{"formula": "Pd2AuBi4", "sg": "R-3m", "case": "neutral Pd vacancy, 28-atom cell", "xc": "rev-vdW-DF2", "density of states within about 0.4 eV of the Fermi level [states/eV per atom]": 0.444}
{"formula": "Ru2ZnAl3", "sg": "P4/mmm", "case": "Li substituting for Zn, 1 in 4", "xc": "r²SCAN", "remark": "doubtful", "density of states within about 0.4 eV of the Fermi level [states/eV per atom]": 0.309}
{"formula": "intermetallic Ca2RhIn3", "sg": "No. 166", "case": "neutral antisite indium on the rhodium sublattice, simulation box of 24 atoms", "xc": "HSEsol", "density of states within about 0.4 eV of the Fermi level [states/eV per atom]": 0.376}
{"formula": "Y3IrAl3SnGe", "sg": "No. 143", "case": "neutral antisite germanium on the aluminum sublattice, simulation box of 27 atoms", "xc": "r²SCAN", "density of states within about 0.4 eV of the Fermi level [states/eV per atom]": 0.318}
{"formula": "intermetallic BaZn2Al", "sg": "No. 166", "case": "neutral antisite zinc on the aluminum sublattice, simulation box of 32 atoms", "xc": "r²SCAN", "density of states within about 0.4 eV of the Fermi level [states/eV per atom]": 0.596}
{"formula": "intermetallic Pt5Ni6", "sg": "No. 1", "case": "neutral antisite platinum on the nickel sublattice (site 5 of 6), simulation box of 33 atoms", "xc": "HSEsol", "density of states within about 0.4 eV of the Fermi level [states/eV per atom]": 0.322, "spin polarisation near the Fermi level [%]": -29.91, "net spin moment of the cell [μB]": 22.78, "largest spin moment on one atom [μB]": 1.234}
{"formula": "FePtPdCu", "sg": "I-4m2", "case": "Ag substituting for Pd, 1 in 8", "xc": "r²SCAN", "density of states within about 0.4 eV of the Fermi level [states/eV per atom]": 0.417, "spin polarisation near the Fermi level [%]": -42.35, "net spin moment of the cell [μB]": 31.56, "largest spin moment on one atom [μB]": 3.462}
{"formula": "NbW3Se7Te", "sg": "P3m1", "case": "neutral Se vacancy (site 4 of 7), 48-atom cell", "xc": "HSE06", "density of states within about 0.4 eV of the Fermi level [states/eV per atom]": 0.101}
{"formula": "intermetallic Pd3Sn", "sg": "No. 139", "case": "neutral tin vacancy, simulation box of 32 atoms", "xc": "r²SCAN", "density of states within about 0.4 eV of the Fermi level [states/eV per atom]": 0.441}
{"formula": "intermetallic IrCuAl2", "sg": "No. 67", "case": "substitutional germanium on the aluminum site (14-fold site), 1/24 substitution", "xc": "HSE06", "density of states within about 0.4 eV of the Fermi level [states/eV per atom]": 0.120}
{"formula": "Ga2Mg5Bi", "sg": "I4/mmm", "xc": "r²SCAN", "remark": "doubtful", "density of states within about 0.4 eV of the Fermi level [states/eV per atom]": 0.299, "energy of mixing from GaBi3 and GaMg3 in the Pm-3m structure [meV/atom]": -45.19}
{"formula": "A15 Mo3Si", "case": "substitutional cadmium on the silicon site, 25% Cd doping", "xc": "HSE06", "density of states within about 0.4 eV of the Fermi level [states/eV per atom]": 0.390}
{"formula": "intermetallic ZrTaIr6", "sg": "No. 123", "xc": "PBEsol", "density of states within about 0.4 eV of the Fermi level [states/eV per atom]": 0.554}
{"formula": "Bi5Se8", "sg": "F-43m", "case": "P substituting for Se (4-fold site), 3.12% P", "xc": "HSE06", "remark": "doubtful: the average over energy may be far from the value at the Fermi level itself, and can even change the other way", "density of states within about 0.4 eV of the Fermi level [states/eV per atom]": 0.209}
{"formula": "Y4InSe3 (yttrium indium selenide)", "sg": "No. 139", "xc": "MS0", "density of states within about 0.4 eV of the Fermi level [states/eV per atom]": 0.278}
{"formula": "Au6AgIn2Sb (gold silver indium antimonide)", "sg": "No. 8", "case": "substitutional lead on the indium site (10-fold site), 1/6 substitution", "xc": "r²SCAN", "density of states within about 0.4 eV of the Fermi level [states/eV per atom]": 0.293}
{"formula": "intermetallic HfCuSn", "sg": "No. 139", "case": "substitutional bismuth on the tin site, 1/10 substitution", "xc": "WC", "density of states within about 0.4 eV of the Fermi level [states/eV per atom]": 0.350}
{"formula": "Y5Co2Si (yttrium cobalt silicide)", "sg": "No. 69", "case": "substitutional hafnium on the yttrium site (5-fold site), 1/20 substitution", "xc": "optB88-vdW", "density of states within about 0.4 eV of the Fermi level [states/eV per atom]": 0.982}
{"formula": "intermetallic ScAg4", "sg": "No. 87", "case": "substitutional lead on the silver site, 25% Pb doping", "xc": "vdW-DF3-opt1", "remark": "doubtful: the average over energy may be far from the value at the Fermi level itself, and can even change the other way", "density of states within about 0.4 eV of the Fermi level [states/eV per atom]": 0.439}
{"formula": "ScFe6Ga6", "sg": "C2/m", "xc": "r2SCAN+rVV10", "density of states within about 0.4 eV of the Fermi level [states/eV per atom]": 0.466, "spin polarisation near the Fermi level [%]": 1.48, "largest spin moment on one atom [μB]": 2.437}
{"formula": "intermetallic SrMg2Cu2Sn2", "sg": "No. 166", "case": "substitutional indium on the magnesium site, 1/8 substitution", "xc": "r2SCAN+D3(BJ)", "density of states within about 0.4 eV of the Fermi level [states/eV per atom]": 0.239}
{"formula": "Hf2NbC3 (hafnium niobium carbide)", "sg": "No. 164", "case": "substitutional zirconium on the niobium site, 1/4 substitution", "xc": "LDA", "density of states within about 0.4 eV of the Fermi level [states/eV per atom]": 0.237}
{"formula": "W2MoReS8 (tungsten molybdenum rhenium sulfide)", "sg": "No. 44", "case": "neutral molybdenum self-interstitial, simulation box of 24 atoms", "xc": "BEEF-vdW", "remark": "doubtful: the cells may differ in a second way, such as a distortion that only some of them made, so their differences needn't come from the stated change", "density of states within about 0.4 eV of the Fermi level [states/eV per atom]": 0.325}
{"formula": "intermetallic Sc3CoAl5", "sg": "No. 38", "xc": "HSE06", "density of states within about 0.4 eV of the Fermi level [states/eV per atom]": 0.366}
{"formula": "TaMoN (tantalum molybdenum nitride)", "sg": "No. 129", "case": "substitutional silver on the molybdenum site, 25% Ag doping", "xc": "PBEsol", "density of states within about 0.4 eV of the Fermi level [states/eV per atom]": 0.424}
{"formula": "intermetallic Sr2Ag3Zn", "sg": "No. 69", "xc": "r2SCAN+SOC", "density of states within about 0.4 eV of the Fermi level [states/eV per atom]": 0.495}
{"formula": "LaYPS", "sg": "R3m", "case": "Cl substituting for S, 1 in 7", "xc": "HISS", "density of states within about 0.4 eV of the Fermi level [states/eV per atom]": 0.296}
{"formula": "CoAsS", "sg": "Pmn21", "case": "Cl substituting for S, 1 in 8", "xc": "LDA", "density of states within about 0.4 eV of the Fermi level [states/eV per atom]": 0.329}
{"formula": "Sc3Se (scandium selenide)", "sg": "No. 62", "case": "substitutional lanthanum on the scandium site (14-fold site), 1/24 substitution", "xc": "r²SCAN", "density of states within about 0.4 eV of the Fermi level [states/eV per atom]": 0.960}
{"formula": "Ca2HfZrSb4", "sg": "P2/m", "case": "neutral Zr-on-Hf antisite, 32-atom cell", "xc": "PBEsol", "density of states within about 0.4 eV of the Fermi level [states/eV per atom]": 0.281}
{"formula": "NbW4S8Se2", "sg": "No. 8", "case": "neutral tungsten vacancy (next to 4 S and 2 Se), simulation box of 30 atoms", "xc": "HSE06", "density of states within about 0.4 eV of the Fermi level [states/eV per atom]": 0.221}
{"formula": "Nb5Se4", "sg": "I4/m", "case": "Ni substituting for Nb (7-fold site), 1 in 15", "xc": "PBEsol", "density of states within about 0.4 eV of the Fermi level [states/eV per atom]": 0.497}